At the PET-OMat-S (machine-learned potential) level, Heusler Co2MnGa [Fm-3m, No. 225] shows an incompressibility of 198 GPa.

According to r²SCAN+rVV10, Cd2SeS [P-4m2] has an incompressibility of 58 GPa.

At the PBEsol level, Pb3SnO [Pm-3m, No. 221] shows an incompressibility of 61 GPa.

At the vdW-DF2 level, double perovskite Cs2NaYCl6 shows an incompressibility of 24 GPa.